First-principles data

- LiTi2O4 (space group C2/m, no. 12): r²SCAN ρ 3.73 g/cm3, signed distance to the hull of all other phases (positive above) 46 meV per atom, E_coh 6.24 eV atom⁻¹
- Ba4Zr3O10 (space group I4/mmm, no. 139): r²SCAN+rVV10 ρ 6.15 g/cm3, signed distance to the hull of all other phases (positive above) 0 meV per atom, E_coh 6.81 eV atom⁻¹